First-principles data

Calculations on a neutral O vacancy in Ac5Rh2O12 in C2/m with r²SCAN yield a change of the net moment by a vacancy of -2.01 μB.

With r²SCAN, we obtain for a neutral Cu vacancy in monoclinic Cu2CdSnTe3Se in Cm, No. 8 a change of the net moment by a vacancy of 0.00 μB.